Formula & Space group & Theory & Result \\
\hline
Os₂Mg₄NaH₁₃ & P6₃/mmc & DFT (r2SCAN) & electrons per atom (filled shells, Os 5d) 7.6; band centre from the valence band top (filled shells, Os 5d) -1.44 eV; electrons per atom (filled shells, H 1s) 1.4; band centre from the valence band top (filled shells, H 1s) -3.37 eV \\
Sc3MgPd4 & I4/mmm & DFT (r2SCAN) & electrons per atom (filled shells, Sc 3d) 1.8; band centre from the Fermi level (filled shells, Sc 3d) -2.51 eV; electrons per atom (filled shells, Pd 4d) 9.4; band centre from the Fermi level (filled shells, Pd 4d) -3.62 eV \\